First-principles data

[HSE06 hybrid DFT] wurtzite OZn in P63mc, Mo_Zn, charge +3, spin 1/2, about Cs symmetry, nucleus: O with 1 Mo at 1.79 Å and 2 Zn at 2.13 to 2.14 Å, 1.79 Å from the atom with the most spin: net p-electron spin within the atom's projector augmented-wave sphere = -0.026 electrons